First-principles data

Crystal  Symmetry  Case  Functional  Remark  Fermi contact term for ⁶⁹Ga [MHz]  b(⁶⁹Ga) (axial hf term, A∥ = a + 2b) [MHz]
GaN (gallium nitride)  -  missing Ga atom paired with a H interstitial defect (v_Ga–Hᵢ), charge 0, spin 1, about Cs symmetry, nucleus: Ga with 4 N at 1.93 to 1.94 Å, 1.94 Å from the atom with the most spin, mean of 2 alike  DD-PBE0 on HSE06 geometries  the isotropic part lacks core polarization  -45.9  1.84
beta-Ga2O3  C2/m  N on O's site next to a vacancy of Ga, charge +3, spin 1/2, on the Ga site with 4 O at a mean 1.84 Å and the O site with 3 Ga at a mean 1.91 Å, about Cs symmetry, nucleus: Ga with 5 O at 1.89 to 2.05 Å, 3.52 Å from the atom with the most spin, mean of 2 alike  DFT-HSE06  the isotropic part lacks core polarization  7.59  1.39